DFT results

Compound & System & Theory & Remark & Result \\
\hline
second transition state in the aqueous cleavage of the Si-O bond of Si(OSiH3)3-OH (a cluster model of SiO2) by HO2⁻ (keeping its O-O bond) & 3 further explicit waters, etchant at 1 mol/L, associative path; at this point: H transfer & B3LYP-D4/C-PCM & - & Si–O_LG distance (LG: leaving group) 1.938 Å; magnitude of the imaginary wavenumber 277 1/cm \\
first intermediate of Si–O bond scission in Si(OH)$_{3}$-OSi(OH)$_{3}$ (SiO$_{2}$ cluster model) by H$_{3}$PO$_{4}$ in water & 1 further explicit water, etchant at 1 mol/L, associative path; at this point: adduct & B3LYP-D4/C-PCM & - & Si–O_LG distance (LG: leaving group) 1.636 Å \\
first transition state in the aqueous cleavage of the Si-O bond of Si(OSiH3)3-OH (a cluster model of SiO2) by water (helped by acetic acid) & 3 further explicit waters, etchant at 1 mol/L, associative path; at this point: Si-O forms & B3LYP-D4/C-PCM & - & Si–O_LG distance (LG: leaving group) 1.662 Å; magnitude of the imaginary wavenumber 91 1/cm; interatomic distance r(Si-O) for the developing bond 2.251 Å; attack angle relative to the bond to the leaving group 81 deg \\
first TS on the Si–O cleavage pathway for F⁻ attack on the SiO$_{2}$ model cluster Si(OH)$_{2}$F-OSi(OH)$_{3}$ in aqueous solution & 1 further explicit water, etchant at 1 mol/L, associative path; at this point: Si-F forms & B3LYP-D4/C-PCM & - & Si–O_LG distance (LG: leaving group) 1.632 Å; magnitude of the imaginary wavenumber 184 1/cm; interatomic distance r(Si-F) for the developing bond 2.285 Å; attack angle relative to the bond to the leaving group 85 deg \\
the third intermediate in the aqueous cleavage of the Si-O bond of SiF-O at a corner of the prism Si6O9, on the edge between its two triangles, whose other corners bear H (a cluster model of SiO2) by H3PO4 & 3 further explicit waters, etchant at 1 mol/L, associative path; at this point: adduct & B3LYP-D4/C-PCM & - & Si–O_LG distance (LG: leaving group) 1.884 Å \\
second transition state in the aqueous cleavage of the Si-O bond of SiF3-OAl(OH)2(H2O) (a cluster model of a silicate of Al) by acid hydrolysis with H3O⁺ & 3 further explicit waters, etchant at 1 mol/L, associative path; at this point: 2 H transfers & B3LYP-D4/C-PCM & - & Si–O_LG distance (LG: leaving group) 1.656 Å; magnitude of the imaginary wavenumber 566 1/cm \\
first transition state in the aqueous cleavage of the Si-O bond of Si(CH3)2(OH)-OSi(OH)3 (a cluster model of a low-k organosilicate) by two HF & 3 further explicit waters, etchant at 1 mol/L, its parts already together, associative path; at this point: Si-F forms & B3LYP-D4/C-PCM & - & Si–O_LG distance (LG: leaving group) 1.639 Å; magnitude of the imaginary wavenumber 86 1/cm; interatomic distance r(Si-F) for the developing bond 2.475 Å; attack angle relative to the bond to the leaving group 79 deg \\
third intermediate along the aqueous HF etching pathway of SiO$_{2}$, modeled as Si-O bond cleavage in the Si(OH)$_{2}$F-OSi(OH)$_{3}$ cluster & 1 further explicit water, etchant at 1 mol/L, associative path; at this point: adduct & B3LYP-D4/C-PCM & - & Si–O_LG distance (LG: leaving group) 1.963 Å \\
INT2 for cleavage of the Si-O bond of the SiO$_{2}$ model cluster SiF$_{3}$-OSiH$_{3}$ by F⁻ in aqueous solution & 4 further explicit waters, etchant at 1 mol/L, associative path; at this point: adduct & B3LYP-D4/C-PCM & - & Si–O_LG distance (LG: leaving group) 1.739 Å \\
the gas-phase protolysis SiH2ClOH + H2O → SiH2(OH)2 + HCl & - & ωB97X-D3(BJ) & - & r(Si–O) for the bond formed in the first product 1.65 Å; Mayer bond order of the first product's new silicon–oxygen bond 1.20; q_Si (Hirshfeld, product 1) 0.46 e; length of the newly formed H–Cl bond in the second product 1.28 Å; Mayer bond index for the H-Cl bond formed in the second product 0.99 \\
first intermediate in the aqueous cleavage of the Si-O bond of Si(CH3)F2-OSiH3 (a cluster model of a low-k organosilicate) by H3PO4 & 3 further explicit waters, etchant at 1 mol/L, associative path; at this point: adduct & B3LYP-D4/C-PCM & - & Si–O_LG distance (LG: leaving group) 1.670 Å \\
transition state 3 of H$_{3}$O⁺-promoted hydrolytic cleavage of the Si-O bond in the SiO$_{2}$ model cluster Si(OH)F$_{2}$-OSiH$_{3}$, aqueous & 6 further explicit waters, etchant at 1 mol/L, associative path; at this point: H transfer & B3LYP-D4/C-PCM & - & Si–O_LG distance (LG: leaving group) 1.852 Å; magnitude of the imaginary wavenumber 517 1/cm \\
the second transition state in the aqueous cleavage of the Si-O bond of SiF3-OSn(OH)3 (a cluster model of a silicate of Sn) by HF with H3O⁺ & 3 further explicit waters, etchant at 1 mol/L, its parts already together, associative path; at this point: H transfer & B3LYP-D4/C-PCM & - & Si–O_LG distance (LG: leaving group) 1.678 Å; magnitude of the imaginary wavenumber 529 1/cm \\
gas-phase silylation Ir(acac)(CO)2 + Si2Cl6 → Ir(SiCl3)(CO)2 + SiCl3OC(CH3)(CHC(CH3)(O)) & acac: acetylacetonate & ωB97X-D3(BJ) & an atom bridges the metal and another atom in the product & length of the newly formed Si–O bond in the second product 1.72 Å; Mayer bond index for the Si-O bond formed in the second product 1.65; Hirshfeld partial charge q(Si) in the second product 0.38 e \\
fourth intermediate in the aqueous cleavage of the Si-O bond of SiF3-OGa(OH)2(H2O) (a cluster model of a silicate of Ga) by HF & 3 further explicit waters, etchant at 1 mol/L, associative path; at this point: adduct & B3LYP-D4/C-PCM & - & Si–O_LG distance (LG: leaving group) 1.863 Å \\
second intermediate in the aqueous cleavage of the Si-O bond of Si(OH)F2-OH by HF2⁻ with NH4⁺ & 3 further explicit waters, etchant at 1 mol/L, its parts already together, associative path; at this point: adduct & B3LYP-D4/C-PCM & - & Si–O_LG distance (LG: leaving group) 1.716 Å \\
third transition state for Si–O bond cleavage in SiF$_{3}$-OSi(OH)$_{3}$ (SiO$_{2}$ cluster model) by H$_{3}$PO$_{4}$ in water & 4 further explicit waters, etchant at 1 mol/L, associative path; at this point: H transfer & B3LYP-D4/C-PCM & - & Si–O_LG distance (LG: leaving group) 1.828 Å; magnitude of the imaginary wavenumber 584 1/cm \\
transition state of the gas-phase ligand exchange Ir(acac)(cod) + SiH(CH3)3 → IrH(cod) + Si(CH3)3(OC(CH3)(CHC(CH3)(O))) & singlet path, step 2 of 2; acac: acetylacetonate, cod: 1,5-cyclooctadiene & ωB97X-D3(BJ) & - & Si–O separation for the bond created by the reaction 1.77 Å; Si–O Mayer BO (bond made in the reaction) 0.70 \\
the first transition state in the aqueous cleavage of the Si-O bond of Si(OSiH3)(OH)F-OSiH3 (a cluster model of SiO2) by HF with HCl & 3 further explicit waters, etchant at 1 mol/L, its parts already together, associative path; at this point: Si-F forms and H transfer & B3LYP-D4/C-PCM & - & Si–O_LG distance (LG: leaving group) 1.617 Å; magnitude of the imaginary wavenumber 198 1/cm; interatomic distance r(Si-F) for the developing bond 2.289 Å; attack angle relative to the bond to the leaving group 80 deg \\
second transition state in the aqueous cleavage of the Si-O bond of Si(OSiH3)(CH3)2-OSiH3 (a cluster model of a low-k organosilicate) by HF with HCl & 3 further explicit waters, etchant at 1 mol/L, its parts already together, associative path; at this point: Si-O breaks & B3LYP-D4/C-PCM & - & Si–O_LG distance (LG: leaving group) 2.303 Å; magnitude of the imaginary wavenumber 64 1/cm \\
first transition state in the aqueous cleavage of the Si-O bond of Si(NH2)(OH)2-OSiH3 (a cluster model of silicon oxynitride) by H2F3⁻ & 3 further explicit waters, etchant at 1 mol/L, associative path; at this point: Si-F forms & B3LYP-D4/C-PCM & - & Si–O_LG distance (LG: leaving group) 1.620 Å; magnitude of the imaginary wavenumber 111 1/cm; interatomic distance r(Si-F) for the developing bond 2.479 Å; attack angle relative to the bond to the leaving group 78 deg \\
second intermediate in the aqueous cleavage of the Si-O bond of Si(OH)2-O in the ring Si(OH)2O(SiH2O)3 (a cluster model of SiO2) by HF & 3 further explicit waters, etchant at 1 mol/L, associative path; at this point: adduct & B3LYP-D4/C-PCM & - & Si–O_LG distance (LG: leaving group) 1.686 Å; angle between the newly formed bond and the leaving-group bond 89 deg \\
the first intermediate in the aqueous cleavage of the Si-O bond of SiF3-OSi(OH)3 (a cluster model of SiO2) by OH⁻ & 6 further explicit waters, etchant at 1 mol/L, associative path; at this point: adduct & B3LYP-D4/C-PCM & - & Si–O_LG distance (LG: leaving group) 1.621 Å \\
intermediate in the aqueous cleavage of the Si-C bond of SiF3-CH3 (a cluster model of a low-k organosilicate) by H3PO4 & 3 further explicit waters, etchant at 1 mol/L, associative path; at this point: adduct & B3LYP-D4/C-PCM & - & Si–O bond distance (new bond) 1.883 Å; angle between the newly formed bond and the leaving-group bond 90 deg \\